Computed values

According to SCAN+rVV10, SnGe5P6 [Cm] (at 3 GPa) has an average DOS within approximately ±0.4 eV of the Fermi level of 0.077 states/eV per atom.

According to PBEsol, LiCd2GaS4 [I-42m] has a m_e* of 0.21 m0.

At the r2SCAN+rVV10 level, Sn3MgO4 [Amm2] (shear strain of +3% between the [010] and [100] directions) shows an average nearest-neighbour interatomic distance of 2.090 Å, a minimum first-shell distance around Sn of 2.183 Å and a maximum first-shell Sn–neighbour separation r_max of 2.223 Å.

According to r2SCAN+D3(BJ), SnS2 [Pna2_1] has a calculated E_g (direct) of 2.244 eV. In the lab, SnS2 (CdI2 type, P-3m1) shows a smallest direct gap of 2.88 eV (single crystal, forbidden direct transitions, optical absorption).